Calculated properties

[ωB97X-D3(BJ)] gas-phase reaction Ru(C2H5)Cp(CO)2 + Si(OH)3(Si(OH)3) → Ru(Si(OH)3)Cp(CO)2 + Si(OH)3(CH2CH3), second reactant: a molecular model of an oxygen vacancy, which is an Si-Si bond; surface modeled: silica: Ru-C distance (reacting bond in the first reactant) = 2.13 Å, Ru-C Mayer bond order (reacting bond in the first reactant) = 0.91, Hirshfeld charge on the Ru in the first reactant = 0.33 e, Si-Si distance (reacting bond in the second reactant) = 2.32 Å, Si-Si Mayer bond order (reacting bond in the second reactant) = 0.88, Hirshfeld charge on the Si at the reaction site in the second reactant = 0.42 e
[ωB97X-D3(BJ)] gas-phase reaction Ru(dmpd)2 + Si(OH)(NH2)3 → Ru(OSi(NH2)3)(dmpd) + Hdmpd, second reactant: a molecular model of a silanol on nitride; surface modeled: silicon nitride; Hdmpd: 2,4-dimethyl-1,3-pentadiene, dmpd: 2,4-dimethylpentadienyl: Ru-C distance (reacting bond in the first reactant) = 2.15 Å, Ru-C Mayer bond order (reacting bond in the first reactant) = 2.79, Hirshfeld charge on the Ru in the first reactant = 0.38 e, H-O distance (reacting bond in the second reactant) = 0.96 Å, H-O Mayer bond order (reacting bond in the second reactant) = 0.94
[ωB97X-D3(BJ)] gaseous Ru(CO)2(tBu-dad)⁻, doublet, anion of: dicarbonyl(1,4-di-tert-butyl-1,4-diazabutadiene)ruthenium: Ru-C distance (center to ligand) = 1.814 Å, Ru-N distance (center to ligand) = 2.171 Å, C-Ru-C angle = 84 degrees, smallest C-Ru-N angle = 99 degrees, largest C-Ru-N angle = 177 degrees, N-Ru-N angle = 77 degrees